| compound | symmetry | method | CBM effective mass [m₀] |
|---|---|---|---|
| SrGa2H6 | R3m | HSE06+D3(BJ) | 0.52 |
| tetragonal CaAl2S4 | I422, no. 97 | PBEsol+SOC | 0.48 |